First-principles data

the (010) FeB-type HfSi surface (7.5 Å thin film) was studied in rev-vdW-DF2, where its work function equals 3.82 eV.